Simulation summary

| Crystal | System | Functional | Remark | Thermochemical reaction threshold ΔE(0 K) [eV] |
|---|---|---|---|---|
| gas-phase dissociative ionization e⁻ + CoCp(CO)(CNMe) → Co(CO)(CNMe) + Cp⁺ + 2 e⁻ | CNMe: methyl isocyanide | B2GP-PLYP-D3(BJ)//ωB97X-D3(BJ) | not checked against measurements; spin-contaminated | 11.75 |